{"compound": "MoCoGe", "space_group": "P-62m, #189", "method": "DFT (LDA)", "calculated energy gap [eV]": 0.00}
{"compound": "NbW2CN2", "space_group": "P3m1, #156", "system": "at 4 GPa", "method": "DFT (r2SCAN)", "calculated energy gap [eV]": 0.00}